AsAlO$_3$ in #160
functional: SevenNet-l3i5+D3(BJ) (machine-learned potential)
E$_f$: -2.07 eV/atom

HfSnO$_4$ in #115
functional: LAK
remark: doubtful: it includes the strain energy of another functional's geometry
E$_f$: -2.85 eV/atom

NbGe$_2$Sb in #160
functional: DFT-PBEsol
E$_f$: 0.06 eV/atom

HfSnSe$_4$ in #65
functional: PET-OMat-S (machine-learned potential)
E$_f$: -0.66 eV/atom

BaCaZr2O6 in I-42m
functional: DFT (r2SCAN)
E$_f$: -3.55 eV/atom

Pb3STe2 in P-3m1
functional: DFT-PBE
E$_f$: -0.44 eV/atom

AuSbTe$_2$ in #156
functional: DFT-PBEsol
E$_f$: 0.15 eV/atom

Al$_3$P$_2$As in #156
functional: r2SCAN+D3(BJ)
E$_f$: -0.68 eV/atom

TaSnSe$_4$, two-dimensional crystal
functional: DFT (r2SCAN)
remark: doubtful: it includes the strain energy of another functional's geometry
E$_f$: -0.63 eV/atom

NbCo$_2$Ni in #123
functional: DFT-PBE
E$_f$: 0.09 eV/atom

LaPbPI$_2$ in #187
functional: DFT (LDA)
remark: doubtful: it includes the strain energy of another functional's geometry
E$_f$: -0.59 eV/atom

MgSnSeTe in P4/mmm
functional: DFT-PBE
E$_f$: -0.61 eV/atom